Crystal & Symmetry & Case & Functional & Remark & Result & measured \\
\hline
GaAl3N2Sb2 & P-4m2 & - & HSE06 & doubtful: it includes the strain energy of another functional's geometry & heat of formation -0.54 eV/atom & - \\
orthorhombic AgAuCu & Imm2, No. 44 & - & r2SCAN & - & lattice parameter b 3.620 Å; cell length c 8.950 Å; mass density 13.14 g cm⁻³; average nearest-neighbour interatomic distance 2.699 Å & - \\
rhombohedral N3WY & R3c, No. 161 & -1% uniaxial strain along [11-20] & PET-OMat-S+D3(BJ) (machine-learned potential) & - & average volume per atom 12.1 Å3/atom & - \\
AlLaAgIn & F-43m & - & PET-OMAD-S (machine-learned potential) & without LO-TO splitting & maximum zone-center phonon frequency (no LO-TO splitting) 149 1/cm & - \\
trigonal Ga2GeO6Zn & P-3m1, No. 164 & - & r2SCAN+D3(BJ) & without LO-TO splitting & maximum zone-center phonon frequency (no LO-TO splitting) 829 1/cm & - \\
1T-platinum(IV) selenide & - & - & vdW-DF2 & without LO-TO splitting & maximum zone-center phonon frequency (no LO-TO splitting) 197 1/cm & - \\
monoclinic Ca2GaLi3 & Cm, No. 8 & - & PBEsol & - & electron-phonon resistivity at 300 K 51.9 μΩ cm & - \\
hcp nickel & P63/mmc, No. 194 & +3% shear strain between [1-100] and [11-20] & LDA & - & net magnetization 0.60 μ_B/atom & unstrained Ni (Fm-3m): saturation moment per atom = 0.616 μB (extrapolated to 0 K) \\